When the aqueous equilibrium [Ni(H2O)6]²⁺ + C2H3O2⁻ ⇌ [Ni(C2H3O2)(H2O)5]⁺ + H2O (ligand, in any protonation state: acetate) is calculated with ωB97M-V/C-PCM//B3LYP-D4 with no outer waters (remark: the same calculation in ωB97M-V/SMD missed its lab check), the log stability constant (log₁₀ K) at 25 °C is 13.4.